With r²SCAN+rVV10, we obtain for the (112̄0) facet of CrKSeTe (R3m, #160) (5.9 Å film) a net magnetization of 0.75 μ_B/atom.
Calculations on Zn(Ga)⁰ (site 1 of 3) in Ga₄ZnCu₃Ca₂ (P4̄m2, #115) (30-atom cell, from the pure elements) with BEEF-vdW (remark: doubtful: it includes the strain energy of another functional's geometry) yield a formation enthalpy of 0.26 eV.
With PET-MAD-S 1.6 (machine-learned potential), we obtain for SnGeSiC7 (Cm) a bulk modulus K of 237 GPa.
Calculations on a neutral Pd-on-Ti antisite in Ti6IrPd (Pm-3) (32-atom cell) with r2SCAN yield an average DOS within approximately ±0.4 eV of the Fermi level of 1.178 states/eV per atom.
Calculations on the (100) facet of Sn₄Cu (P4/nbm, #125) (6.3 Å film) with HSEsol+SOC (remark: doubtful: it includes the strain energy of another functional's geometry) yield a surface formation energy of 0.37 J m⁻².
Calculations on the (101) facet of In₂Ba₃O₄S₂ (I4/mmm, #139) (8.4 Å film) with r2SCAN yield an electron affinity χ of 3.79 eV.
Calculations on Ni substituting for Mg in post-perovskite MgGeO3 (Cmcm) (1 in 6) with HSE06 yield a lattice parameter a of 2.802 Å, a lattice parameter b of 9.379 Å, a c lattice constant of 6.965 Å, an avg. dopant–NN distance (8 neighbors) of 2.292 Å and a relative change in mean atomic volume of 0.940 %.
With SCAN+rVV10, we obtain for CrZn6 (I4/mmm) an average DOS within approximately ±0.4 eV of the Fermi level of 0.331 states/eV per atom and a largest single-site spin moment (m_max) of 2.825 Bohr magnetons.